First-principles data

| Crystal | Space group | System | Theory | Remark | Result |
|---|---|---|---|---|---|
| NiVLa2O6 | R-3, #148 | - | r2SCAN | not the ground state | a-axis length 5.570 Å; c-axis length 13.16 Å; calculated density 6.808 g/cc; nearest-neighbor distance averaged over all atoms 2.037 Å |
| AuCuRb2Cl2Br4 | I4/mmm, #139 | at 0.5 GPa | HSE06 | - | a-axis length 7.554 Å; c-axis length 10.77 Å; calculated density 4.441 g/cc; nearest-neighbor distance averaged over all atoms 2.634 Å; dilatation ΔV/V -3.750 % |
| Ag2Co4MoTi | P-4m2, #115 | - | r2SCAN | - | a-axis length 3.625 Å; c-axis length 7.881 Å; calculated density 9.546 g/cc; nearest-neighbor distance averaged over all atoms 2.567 Å |
| NiPdRu2SiGe3 | Cm, #8 | - | r2SCAN | - | a-axis length 11.26 Å; unit cell dimension b 6.362 Å; c-axis length 8.547 Å; calculated density 8.812 g/cc; nearest-neighbor distance averaged over all atoms 2.425 Å; lattice angle β of the conventional cell 130.9 degrees |
| CoIr3 | I4/mmm, #139 | - | PBEsol | - | a-axis length 3.747 Å; c-axis length 7.517 Å; calculated density 20.00 g/cc; nearest-neighbor distance averaged over all atoms 2.650 Å; shortest Co–neighbor distance in the first coordination shell 2.650 Å; d_max from Co to its first coordination shell 2.654 Å |
| Zr2SnSrO6 | R3, #146 | at 8 GPa | HSE06 | - | a-axis length 5.669 Å; c-axis length 14.59 Å; calculated density 5.947 g/cc; nearest-neighbor distance averaged over all atoms 2.103 Å; shortest Sn–neighbor distance in the first coordination shell 2.280 Å; d_max from Sn to its first coordination shell 2.280 Å |
| Al3Ga3InAs7 | R3m, #160 | -2.25% biaxial strain in the (0001) plane | HSE06 | - | a-axis length 3.968 Å; c-axis length 70.53 Å; calculated density 4.815 g/cc; nearest-neighbor distance averaged over all atoms 2.448 Å; shortest In–neighbor distance in the first coordination shell 2.541 Å; d_max from In to its first coordination shell 2.625 Å |
| C2H4S2 | Pna21, #33 | at 1.5 GPa | HSE06+D3 | - | a-axis length 11.85 Å; unit cell dimension b 3.845 Å; c-axis length 8.759 Å; calculated density 1.534 g/cc; nearest-neighbor distance averaged over all atoms 1.273 Å; shortest S–neighbor distance in the first coordination shell 1.352 Å |